DFT results

[Boltzmann equation in r2SCAN] CuBS2 (I-42d): off-diagonal fraction κOD/κL at 300 K (BTE, r2SCAN) = 1.93 %, ratio of largest to smallest principal lattice thermal conductivity at 300 K from the phonon Boltzmann equation at the r²SCAN level = 1.16, minimum over directions of the r2SCAN lattice thermal conductivity (LTC) at 300 K = 11.0 W/m-K, r2SCAN BTE mode-averaged phonon linewidth normalized by frequency at 300 K = 1.60 %, r2SCAN BTE lattice thermal conductivity at 300 K, averaged over x, y and z = 11.60 W/m-K